{"formula": "a-InGaZnO4 at a low density of 5.53 g/cm³", "case": "O atom (bonded to 5 Zn; 3.52 Å from the defect) at an O vacancy (charge 0; the missing O was bonded to 1 In, 2 Ga and 1 Zn; nearest metals Ga at 1.7 Å, Zn at 1.8 Å, In at 2.4 Å, Ga at 2.5 Å and Ga at 3.4 Å)", "xc": "LAK on r2SCAN geometries", "remark": "such values missed their lab check; a learned potential made the glass", "quadrupole coupling C_Q of ¹⁷O [MHz]": 2.32}